[r2SCAN, for the best-conducting or the mean polarisation] LaGeBi in Cmcm, wavelength: 633, thickness: 10 (remark: above a zero of ε1 at 2.54 eV that is too damped to count): energy of the lowest plasmon for the best-conducting or the mean polarisation = 14.22 eV
[Boltzmann equation in r2SCAN+rVV10] CuSbS3 in P2_1/c, temperature: 300: mean lattice thermal conductivity at 300 K by the Boltzmann equation in r2SCAN = 1.00 W/(m K), lattice thermal conductivity in r2SCAN with dispersion forces at 300 K in the worst direction = 0.89 W/(m K), ratio of the best direction's lattice thermal conductivity to the worst's at 300 K by the Boltzmann equation in r2SCAN = 1.27, mean width of the phonons, as a share of their frequency, in r2SCAN with dispersion forces at 300 K = 4.8 %, share of the lattice thermal conductivity that is tunnelling between modes at 300 K by the Boltzmann equation in r2SCAN = 15.79 %
[derived from HSE06, and from the Bethe-Salpeter equation (on r2SCAN's bands, from G0W0's gap), with any spin-orbit correction] Pm2O3 in Ia-3: photon energy of the first bright exciton, with its try's spin-orbit shift = 5.21 eV
[HSE06, on the structure from r2SCAN] SrLaMgRuO6 in Pc: electronic permittivity = 4.87